We ran r²SCAN on migration of the sulfur interstitial in θ-aluminum oxide (path: the lowest for long-range travel along one line, charge 0) (remark: it may have changed its form; not checked against measurements) and found that its activation energy for migration under -2% biaxial strain in the (001) plane is 0.052 eV.